Calculated properties

Nb3W5 (space group No. 119) by PET-OMAD-S (machine-learned potential) → lowest optical phonon at the zone centre (negative if imaginary) 120.5 cm⁻¹
MgAuZn (space group No. 74) by rSCAN (remark: doubtful: it includes the strain energy of another functional's geometry) → formation energy -0.37 eV/atom
Ni2PdSi2 (space group No. 127) by HSE06 hybrid DFT → volume 11.8 Å³/atom
Hf2SnS4Se2 (space group No. 156) by SevenNet-l3i5+D3(BJ) (machine-learned potential) → formation energy -1.22 eV/atom
LaSeF (space group No. 166) by PET-MAD-S 1.6 (machine-learned potential) → bulk modulus 45 GPa
SrSnN2 (space group No. 122) by mBEEF → hole mass (harmonic mean over directions) 0.944 m_e
TiNbCN (space group No. 51) by r2SCAN meta-GGA → density of states within about 0.2 eV of the Fermi level 0.318 states/eV per atom
YCuMnGe2 (space group No. 119), +1.5% uniaxial strain along [110] by GGA-PBEsol → density of states within about 0.2 eV of the Fermi level 0.522 states/eV per atom, spin polarisation near the Fermi level -26.64 %, largest spin moment on one atom 2.907 μB, energy relative to the unstrained cell 1.407 meV/atom, uniaxial stress, positive in tension 1.822 GPa
ordered Mg0.5Cd0.25Hg0.25Se (space group No. 82) by HSE06 hybrid DFT → formation energy -0.97 eV/atom
RuOF (space group No. 156) by HSE06 hybrid DFT → calculated band gap 0.99 eV
MgHg2Pb2S5 (space group Imm2) by PBEsol+D3(BJ) → volume 27.8 Å³/atom
ordered In0.5Ga1.5CuO3 (space group No. 12) by r2SCAN+D3(BJ)-ATM (remark: doubtful: the cell and its end members may not have kept one structure) → energy of mixing from CuGaO2 and InGaO2 in the R-3m structure 97.61 meV/atom
Zn2GeTe4 (space group No. 121) by B3PW91 → calculated band gap 1.73 eV
ScTaIr2 (space group No. 65) by HSE06 hybrid DFT (remark: doubtful: it includes the strain energy of another functional's geometry) → formation energy -0.89 eV/atom
ordered Ga0.25Al0.75N (space group No. 215), -1.5% biaxial strain in the (111) plane by r2SCAN meta-GGA → volume 10.4 Å³/atom
HgSn4SeTe4 (space group No. 107), on the lattice of PbSn4SeTe4 by r2SCAN meta-GGA (remark: doubtful: the cells may differ in a second way, such as a distortion that only some of them made, so their differences needn't come from the stated change) → lowest optical phonon at the zone centre (negative if imaginary) -79.17 cm⁻¹
Ra2AuInO4 (space group No. 123), +0.75% biaxial strain in the (110) plane by r2SCAN meta-GGA → energy relative to the unstrained cell 1.249 meV/atom, mean in-plane stress, positive in tension 1.366 GPa
LaCoSi3 (space group No. 42) by r2SCAN+rVV10 → volume 16.6 Å³/atom
Y6O (space group P-31m), on the lattice of Sc6O by HSE06 hybrid DFT → calculated band gap 0.00 eV
FrTl2NbSe3S (space group No. 8) by r2SCAN meta-GGA → mean electronic relative permittivity 5.620, long-wavelength refractive index (mean over directions) 2.371
LiY2AuO2Te2 (space group No. 115), +2.4% uniaxial strain along [100], other dimensions held by r2SCAN meta-GGA → lowest optical phonon at the zone centre (negative if imaginary) 23.35 cm⁻¹
Sc3AuO6 (space group P-1) by r2SCAN meta-GGA → volume 11.5 Å³/atom
MgYAlPb2 (space group P3m1) by HSE03 (remark: without LO-TO splitting) → highest zone-center phonon frequency 234 cm-1
ordered Mg0.5Hg0.5PbP2 (space group No. 82) by r2SCAN meta-GGA → density 5.924 g/cm³, mean distance to the nearest neighbour 2.568 Å, lattice constant a 5.988 Å, lattice constant c 11.93 Å, mean distance from Pb to its 4 nearest neighbours 2.624 Å